Simulation summary

According to ωB97M-V//r²SCAN+rVV10, Si(100)-(2×1) with one Cl on each dimer atom and adsorbed SOCl2 (coverage 0.85 per nm², reacted: split into SCl2 (unbound) and O (on Si), 1 S-O bond opened) (remark: not checked against measurements; other products may be lower) has a reactive adsorption energy relative to the gas-phase molecule (negative = exothermic) of -3.07 eV.
At the HSE06-D3//r²SCAN+rVV10 level, HfCp2Me2 adsorbed on dried amorphous SiO2, with strained, exposed Si and 1.4 free OH per nm² (coverage 0.69 per nm², reacted: split into HfC11H13 (on O) and CH3 (on Si), 1 Hf-C bond opened) (remark: the same calculation in r2SCAN+rVV10 missed its lab check; one small patch, and a learned potential made the glass; the surface is metastable, as it has a lower form; other products may be lower) shows a reactive adsorption energy relative to the gas-phase molecule (negative = exothermic) of -4.35 eV.
At the RPBE-D3//r²SCAN+rVV10 level, Ta(NtBu)(NEt2)3 adsorbed on hydroxylated monoclinic HfO2(-111), with 2.3 terminal OH and 2.3 bridging OH per nm² (coverage 0.57 per nm², reacted: TaC16H40N4 (with H from the surface, on O)) (remark: not checked against measurements; other products may be lower) shows a reactive adsorption energy relative to the gas-phase molecule (negative = exothermic) of -1.73 eV.
At the r²SCAN+rVV10 level, OH on bare TiN(111) (Ti termination) (coverage 1.08 per nm², reacted: split into O (on Ti) and H (on Ti), 1 O-H bond opened) (remark: this method missed its lab check; the slab's magnetism is unchecked; the slab's magnetism is probably much exaggerated; other products may be lower) shows a reactive adsorption energy relative to the gas-phase molecule (negative = exothermic) of -7.54 eV.
At the HSE06-D3//r²SCAN+rVV10 level, hexafluorobutadiene adsorbed on AlN(0001), with NH2 on three in four of the top Al atoms and NH3 on the rest (coverage 1.00 per nm², reacted: split into C4HF5 (with H from the surface, on N) and F (unbound), 1 C-F bond opened) (remark: not checked against measurements; the slab has an unscreened polarization field; other products may be lower) shows a reactive adsorption energy relative to the gas-phase molecule (negative = exothermic) of -2.31 eV.
At the ωB97M-V//r²SCAN+rVV10 level, HF precursor or reactant on an unpassivated β-Si3N4(0001) surface (coverage 0.67 per nm², reacted: split into F (on Si) and H (on N), 1 F-H bond opened) (remark: not checked against measurements; the surface is metastable, as it has a lower form) shows a reactive adsorption energy relative to the gas-phase molecule (negative = exothermic) of -4.21 eV.
According to ωB97M-V//r²SCAN+rVV10, acetylacetone (enol) adsorbed on hydroxylated monoclinic ZrO2(-111), with 4.5 bridging OH per nm² (coverage 0.75 per nm², reacted: split into C5H7O2 (on Zr) and H (on O), 1 O-H bond opened) (remark: not checked against measurements; other products may be lower) has a reactive adsorption energy relative to the gas-phase molecule (negative = exothermic) of -1.89 eV.
At the ωB97M-V//r²SCAN+rVV10 level, atomic F adsorbed on hydroxylated α-Al2O3(0001), with 15.3 bridging OH per nm² (coverage 0.73 per nm², reacted: HF (with H from the surface, unbound)) (remark: not checked against measurements; other products may be lower) shows a reactive adsorption energy relative to the gas-phase molecule (negative = exothermic) of -1.49 eV.
At the HSE06-D3//r²SCAN+rVV10 level, H2S adsorbed on bare Si0.5Ge0.5(100), with buckled dimers (p(2×2)) (coverage 0.82 per nm², reacted: split into SH (on Si) and H (on Ge), 1 S-H bond opened) (remark: the same calculation in r2SCAN+rVV10 missed its lab check; one random arrangement of the alloy; other products may be lower) shows a reactive adsorption energy relative to the gas-phase molecule (negative = exothermic) of -2.18 eV.
At the RPBE-D3//r²SCAN+rVV10 level, atomic N adsorbed on Ge(100)-(2×1), with one OH and one H on each dimer, and every OH on the same side of the row (coverage 0.78 per nm², reacted: NH (with H from the surface, on Ge)) (remark: not checked against measurements; other products may be lower) shows a reactive adsorption energy relative to the gas-phase molecule (negative = exothermic) of -3.94 eV.
According to rev-vdW-DF2, XeF2 on the 0.25 ML hcp-O (2×2) precovered Ru(0001) surface (coverage 0.99 per nm², reacted: split into Xe (on Ru) and 2 × F (on Ru), 2 Xe-F bonds opened) (remark: not checked against measurements) has a reactive adsorption energy relative to the gas-phase molecule (negative = exothermic) of -4.89 eV.
According to r²SCAN+rVV10, Hf(MeCp)2Me(OMe) adsorbed on W(110), with half a layer of O in threefold hollows (2×1) (coverage 0.59 per nm², reacted: split into HfC13H17O (on O) and CH3 (on W), 1 Hf-C bond opened) (remark: not checked against measurements; other products may be lower) has a reactive adsorption energy relative to the gas-phase molecule (negative = exothermic) of -2.27 eV.